Simulation summary

Crystal  Space group  Case  Method  Remark  Result
InSc2Y2N5  R3m  -4.5% (11-20) biaxial strain  PET-OMat-S (machine-learned potential)  -  E(ε) − E(0) 65.95 meV per atom; half-trace of the in-plane stress tensor (compression negative) -19.15 GPa
ordered Si0.5Ge0.5  P3m1  under uniaxial strain of +0.5% in the [1-100] direction  PET-OMat-S+D3(BJ) (machine-learned potential)  -  E(ε) − E(0) 0.243 meV per atom; tension-positive uniaxial stress 0.702 GPa
PtSeTe  P3m1  under uniaxial strain of -2.4% in the [11-20] direction  MACE-MPA-0 (machine-learned potential)  doubtful: it relaxed to a cell whose proportions differ from the given one's by over 8%  E(ε) − E(0) 3.711 meV per atom; tension-positive uniaxial stress -1.988 GPa
hexagonal close-packed Li  -  under uniaxial strain of +2% in the [11-20] direction  PET-MAD-S 1.6 (machine-learned potential)  -  E(ε) − E(0) 0.481 meV per atom; tension-positive uniaxial stress 0.353 GPa